Crystal	Symmetry	System	Method	Remark	Defect formation energy with EF halfway between the VBM and CBM [eV]
AgMoO6P	P2_1/c	Ag self-interstitial, in the growth that favours it most	r2SCAN with HSE06 band edges	-	-0.01
W2LaRbO8	C2/m	W-on-La antisite, in the growth that favours it most	r2SCAN with HSE06 band edges	-	1.43
GaMgF5	C222_1	Li on the Mg site, in the growth that favours it most	r2SCAN with HSE06 band edges	further charges may be stable	-0.24
Th3P4-type Hf3N4	-	vanadium on the Hf site, in equilibrium with the phases into which the crystal would decompose	r2SCAN with HSE06 band edges	-	1.39
BiLaO4	C2/c	Pm on the La site, in equilibrium with the phases into which the crystal would decompose	r2SCAN with HSE06 band edges	-	0.12
CaGeSiO5	C2/c	Si-on-Ge antisite, in the growth that favours it most	r2SCAN with HSE06 band edges	-	0.59
tetragonal perovskite TiBaO3	-	Co on the Ti site, in the growth that favours it most	r2SCAN with HSE06 band edges	By its imaginary polar vibration the perfect crystal would distort at 0 K, and these numbers are for the undistorted form	0.54
y-Y2Si2O7	-	N on the O site, site 2e at 0.99 0.25 0.34, in the growth that favours it most	r2SCAN with HSE06 band edges	-	1.22
Tb3ONSe2	C2/m	F on the Se site, site 4i at 0.21 0 0.15, in the growth that favours it most	r2SCAN with HSE06 band edges	further charges may be stable	0.16
ScInF4	C2/c	O on F's site, site 8f at 0.21 0.46 0.69, in the growth that favours it most	r2SCAN with HSE06 band edges	-	0.25
Ca2SrSe3	P-3m1	Sr self-interstitial, in the growth that favours it most	r2SCAN+rVV10 with HSE06 band edges	further charges may be stable	1.87
β-NbON	-	Ti on the Nb site, in equilibrium with the phases into which the crystal would decompose	r2SCAN with HSE06 band edges	-	2.02
NaCl-type CaSe	-	Mn on the Ca site, in the growth that favours it most	r2SCAN+rVV10 with HSE06 band edges	-	0.43
K3Zn2F7	I4/mmm	interstitial K, in the growth that favours it most	r2SCAN with HSE06 band edges	-	0.92
WSr3N4	Pmn2_1	Nb on the W site, in the growth that favours it most	r2SCAN with HSE06 band edges	-	0.80
KNa2O2H	I4mm	K self-interstitial, in the growth that favours it most	r2SCAN with HSE06 band edges	-	1.05